Simulation summary

Formula & System & Theory & Remark & Minimum Mo–C bond length [Å] & Distance from Mo to its farthest bonded C neighbor [Å] & Mo–N bond length to the surface [Å] & Mo–Si bond length to the surface [Å] & z − z(top heavy atom of the adsorbate-free surface) [Å] \\
\hline
bare (0001) β-Si$_{3}$N$_{4}$ & Mo atom (in C5MoO5; bonded to 5 C, and to N and Si of the surface) of reacted Mo(CO)6 (split into C5MoO5 (on N and Si) and CO (on N and Si)), θ = 0.67 nm⁻² & r²SCAN+rVV10 & the surface is metastable, as it has a lower form; other products may be lower & 1.97 & 2.46 & 2.33 & 2.51 & 1.6 \\